Calculated properties

r2SCAN run on CaPd2Sn(10-10) slab [P63/mmc, #194], t_film = 7.9 Å finished: E_surf = 1.18 J/m^2
PBEsol run on MgCdO2(010) slab [Pmmn, #59], t_film = 4.5 Å finished: E_surf = 0.75 J/m^2
optB88-vdW run on Pd3Cu2(001) slab [P4/mmm, #123], t_film = 9.0 Å (remark: doubtful: it includes the strain energy of another functional's geometry) finished: E_surf = 1.77 J/m^2
WC run on Ba2ScO4(100) slab [I4/mmm, #139], t_film = 6.2 Å (remark: doubtful: it includes the strain energy of another functional's geometry) finished: E_surf = 0.92 J/m^2
rev-vdW-DF2 run on Ta5W4Ru(110) slab [P4/mmm, #123], t_film = 9.0 Å (remark: doubtful: it includes the strain energy of another functional's geometry) finished: E_surf = 3.18 J/m^2
r2SCAN+SOC run on TiAuAl(110) slab [F-43m, #216], t_film = 6.4 Å (remark: doubtful: it includes the strain energy of another functional's geometry) finished: E_surf = 1.97 J/m^2
r2SCAN+D3(BJ) run on Au3CuIn2Sn6(10-10) slab [P-3m1, #164], t_film = 3.8 Å finished: E_surf = 0.65 J/m^2
PBEsol run on Ca4IrCu(001) slab [C2/c, #15], t_film = 8.0 Å finished: E_surf = 0.73 J/m^2